Computed values

Q: What does r²SCAN+rVV10 on r²SCAN geometries give for decohesion at a (10-10) layer of interstitial hydrogen atoms in Si3N4 [#176] (β-Si3N4 structure, H areal density 9.06 nm⁻² (2 per primitive 2D cell), charge-neutral cell, cleaved at an interlayer spacing of 1.24 Å, both surfaces Si-terminated) (remark: not checked against measurements; the guest affects this cut only indirectly)?
A: The change in unrelaxed cleavage energy per H atom with respect to the pristine crystal is 0.02 eV, the ideal cleavage strength (rigid separation, estimated at the opening where the r2SCAN stress peaks) is 57.5 GPa and the relative change in peak traction compared with the pure crystal, estimated at the r2SCAN peak opening is 0.1 %.

Task: estimate the GGA-PBEsol result for the band of the antisymmetric C-H stretch of CH3 bonded to Si (5 modes per cell) at the reacting site after the step SiMe3Cl → SiMe3* + Cl* on bare (-111) surface of monoclinic HfO2 (A_cell = 1.3 nm²) (remark: such values missed their lab check in r2SCAN+rVV10; the product may have lower forms).
Answer: intensity-weighted average harmonic wavenumber 3030 1/cm

Task: estimate the optB88-vdW on rev-vdW-DF2 geometries result for an ordered monolayer of the sulfonic acid C6H6O3S (R-SO3H → RSO3* + ½ H2, R = phenyl) on bare Pt(111) substrate (packing density 3.75 molecules/nm², 1 per supercell) (remark: not checked against measurements; noisy by about 0.05 eV).
Answer: work function of the bare surface 6.00 eV

Q: What does rev-vdW-DF2 give for Pd occupying a single Al vacancy 5.5 Å below the γ-TiAl(110) surface with Al termination (indexed on the four-atom unit cell)?
A: The height of the palladium atom over the uppermost atoms of the pristine surface is -5.56 Å, the off-center displacement of Pd is 0.01 Å, the distance between Pd and the closest Al atom is 2.74 Å, the distance between Pd and the closest Ti atom is 2.84 Å, the Bader effective charge of Pd is -1.92 e and the largest shift in a host atom's position is 0.08 Å.

Q: What does r²SCAN+rVV10 give for the reaction Si-O + HBr → Si-Br + H-O of one molecule with one Si-O bond in amorphous SiO2 of ordinary density, built by bond switching (at one 1.6 Å bond picked as typical, with the attacked Si bonded to 4 O, and the leaving O to 2 Si at an angle of 147° to the bond) (remark: not checked against measurements; the glass is a bond-switching model)?
A: The initial-state energy (molecule next to the bond) referenced to the free gas and the bare glass is 0.02 eV.

Task: estimate the TASK on r²SCAN geometries result for Ge-doped cubic SrTiO3 (Pm-3m) with 6.25% of the Ti sites substituted (1.0×10²¹ cm⁻³) (neutral dopants on a regular lattice, r2SCAN cell of the dopant-free crystal, SOC off) (remark: not checked against measurements).
Answer: conduction band velocity normalized to the undoped band's at the level one electron per dopant would reach (corrected for the dopant array's band folding) 1, Bloch spectral weight of the unfolded CB where EF would lie if each dopant donated one electron 75 %, Ge-derived fraction of the conduction band (CB) at the nominal Fermi level for one electron per impurity 0.0 % and percentage contribution of the replaced atom to the undoped conduction band, at the level it would fill to if each dopant gave one electron 6.0 %

Q: What does r²SCAN ΔSCF on r²SCAN+rVV10 geometries give for a C atom (in CO; bonded to O, and to W of the surface) of the adsorbed product of the step W(CO)5* → W(CO)4* + CO* (earlier: W(CO)6 dissociates at its bond to CO) on bare W(110) (coverage 0.88 per nm²) (remark: its lab check passed, but had no case like this; the product may have lower forms)?
A: The C 1s core-level binding energy relative to EF (calibrated against one experimental peak) is 285.29 eV.

Task: estimate the r²SCAN+rVV10 result for the reaction SiH3* → SiH2* + H* (further dissociation; following SiH4 → SiH3* + H*; the grafted Si is bonded to three Co of the surface) on adsorbate-free Co(0001) (lateral cell area of 0.84 nm²).
Answer: change in activation barrier due to zero-point energy -0.07 eV and zero-point vibrational contribution to the energy of reaction -0.02 eV

Task: estimate the PBEsol ΔSCF on r²SCAN+rVV10 geometries result for a C atom (in C7H9Ru; bonded to 3 C and Ru) of the adsorbed product of the step Ru(EtCp)2 → Ru(EtCp)* + EtCp* on adsorbate-free Ru(0001) (coverage 0.99 × 10¹⁴ cm⁻²) (remark: not checked against measurements; the product may have lower forms).
Answer: core-level C 1s binding-energy shift (relative to C bonded to 3 C and Ru in gaseous Ru(EtCp)2, after adding the adsorbate-free surface's work function) -0.29 eV

Task: estimate the PBEsol on HSE06 geometries result for magnesium replacing silicon paired with vanadium replacing silicon in 4H-SiC (4H polytype, charge -2, spin 1/2, on the quasi-cubic site of Si and the quasi-cubic site of Si, about C1 symmetry, nucleus: Si with 4 C at 1.82 to 1.90 Å, 3.05 Å from the atom with the most spin).
Answer: local spin population from Voronoi analysis 0.006 electrons

Q: What does HSE06 ΔSCF give for an O atom (bonded to 2 Al at 1.80 to 2.07 Å and 1 Zr at 2.07 Å; 3.0 Å from the defect's centre; 0.9 Å into the amorphous Al2O3 from the interface) at interstitial H (charge -1; 3.1 Å into the amorphous Al2O3 from the interface) in a stack of amorphous ZrO2 on amorphous Al2O3 (remark: atoms' shifts narrowly missed their lab check; one small model of the interface; includes a wider rearrangement of the stack)?
A: The O 1s core-level shift relative to the same atom in the defect-free structure is -0.18 eV.

Q: What does GGA-PBEsol give for Rh [#225] (stretched along [111] with all other stress components relaxed to a constant 4 GPa hydrostatic pressure, stress and strain in excess of their hydrostatic values) (remark: past the first instability in r2SCAN)?
A: The true tensile stress σ at ε = 10% is 36.8 GPa, the true tensile stress σ at ε = 12.5% is 41.0 GPa, the true tensile stress σ at ε = 15% is 43.8 GPa, the true tensile stress σ at ε = 17.5% is 45.5 GPa, the true tensile stress σ at ε = 20% is 46.4 GPa and the true tensile stress σ at ε = 22.5% is 46.5 GPa.